Computed values

Compound  Symmetry  Functional  Result
Sc2Ru5B4  Pbam  r2SCAN  V/N 11.5 Å³/atom
Pt₄Cd₃Zn  P4/mmm  r2SCAN  enthalpy of formation -0.43 eV atom⁻¹